compound; symmetry; theory; bulk modulus [GPa]; expt.
W2TaMo; No. 123; GGA-PBEsol; 284; -
HfGeO4 (hafnium germanate); No. 65; PET-OMat-S (machine-learned potential); 206; HfGeO4 (I41/a): bulk modulus = 242 GPa